Calculated properties

Ce6ZnSi2S14 (space group #143) | r2SCAN shifted to the HSE06 gap | index of refraction at 589 nm for light polarized perpendicular to the c-axis: 2.43 | index of refraction for c-polarized light (589 nm): 2.44
tetragonal Fe2B (space group I4/mcm) | r2SCAN meta-GGA | Im ε_inter at ħω = 0.5 eV: 53 | Im ε_inter at ħω = 0.75 eV: 55 | Im ε_inter at ħω = 1 eV: 34 | Im ε_inter at ħω = 1.25 eV: 29 | Im ε_inter at ħω = 1.5 eV: 27 | Im ε_inter at ħω = 2 eV: 21
K2RaAm2O7 (space group I4/mmm) | r2SCAN shifted to the HSE06 gap | zero-frequency electronic refractive index: 2.10 | electronic contribution to the dielectric constant: 4.42 | refractive index at 589 nm: 2.20 | static electronic birefringence: 0.060 | Δn at 589 nm: 0.047 | Abbe number (νd): 12
Bi4CoFe3O12 (space group #1) | r2SCAN+U | ΔE to next VB (same spin): 0.01 eV
Sr3MgGe2O8 (space group #15) | r2SCAN meta-GGA | E_hull: 1 meV per atom | cohesive energy of the solid: 5.39 eV atom⁻¹ | volumetric mass density: 4.91 g cm⁻³
Ag4IBr2Cl (space group #121) | r2SCAN+rVV10 | electron effective mass for density of states calculations: 0.24 m₀ | electron effective density of states (Nc) at 300 K: 3e+18 per cm³ | energy separation to the next conduction band: 2.84 eV | hole effective mass mp*: 1.3 m₀ | hole density-of-states effective mass: 2.4 m₀ | valence-band effective DOS at 300 K: 9.1e+19 per cm³
Hf3Cu4Si6 (space group #139) | r2SCAN meta-GGA | average QTAIM atomic volume of Hf: 13.6 Å3 | average QTAIM atomic volume of Cu: 12.3 Å3 | average QTAIM atomic volume of Si: 16.6 Å3
KInF3 (space group #12) | r2SCAN meta-GGA | formation energy per atom: -2.7 eV atom⁻¹
CaAg2MgF6 (space group #14) | HSE06 hybrid DFT | calculated min. direct gap: 4.41 eV | calculated band gap with SOC: 4.19 eV
Sr4GaSi3 (space group #25) | r2SCAN meta-GGA | incompressibility: 43 GPa
CoRh3Zn2 (space group #123) | r2SCAN meta-GGA | Im ε_inter at ħω = 0.5 eV: 31 | Im ε_inter at ħω = 0.75 eV: 36 | Im ε_inter at ħω = 1 eV: 53 | Im ε_inter at ħω = 1.25 eV: 34 | Im ε_inter at ħω = 1.5 eV: 29 | Im ε_inter at ħω = 2 eV: 22
PoO(SeO3) (space group Ima2) | r2SCAN meta-GGA | calculated direct band gap with SOC: 2.73 eV